DFT results

r2SCAN predicts that ScPdCu [I4mm] has an interband contribution to ε2 at 0.5 eV of 21, an interband contribution to ε2 at 0.75 eV of 41, an interband contribution to ε2 at 1 eV of 43, an interband contribution to ε2 at 1.25 eV of 16, an interband contribution to ε2 at 1.5 eV of 7.2 and an interband contribution to ε2 at 2 eV of 6.9.
r2SCAN gives CaGa2Al4 [P42/mnm] an interband contribution to ε2 at 0.5 eV of 40, an interband contribution to ε2 at 0.75 eV of 52, an interband contribution to ε2 at 1 eV of 68, an interband contribution to ε2 at 1.25 eV of 66, an interband contribution to ε2 at 1.5 eV of 62 and an interband contribution to ε2 at 2 eV of 35.
r2SCAN gives CaMg3 [P63/mmc] an interband contribution to ε2 at 3 eV of 3.3 and an interband contribution to ε2 at 5 eV of 2.2.
r2SCAN predicts that ordered Ba₀.₅Ca₀.₅Ga₂ [Immm] has an interband contribution to ε2 at 3 eV of 15 and an interband contribution to ε2 at 5 eV of 7.0.
r2SCAN gives NiPdCuAl [F4̄3m] an interband contribution to ε2 at 0.5 eV of 39, an interband contribution to ε2 at 0.75 eV of 19, an interband contribution to ε2 at 1 eV of 13, an interband contribution to ε2 at 1.25 eV of 16, an interband contribution to ε2 at 1.5 eV of 16 and an interband contribution to ε2 at 2 eV of 14.
r2SCAN gives MoIrZn2 [P4mm] an interband contribution to ε2 at 3 eV of 28 and an interband contribution to ε2 at 5 eV of 10.
r2SCAN+rVV10 gives Ba₂LaS₃ [P3̄m1] an interband contribution to ε2 at 3 eV of 0.35 and an interband contribution to ε2 at 5 eV of 3.9.
r2SCAN predicts that La₃Cu₄Ga₂ [C2/m] has an interband contribution to ε2 at 0.5 eV of 72, an interband contribution to ε2 at 0.75 eV of 69, an interband contribution to ε2 at 1 eV of 45, an interband contribution to ε2 at 1.25 eV of 32, an interband contribution to ε2 at 1.5 eV of 26 and an interband contribution to ε2 at 2 eV of 16.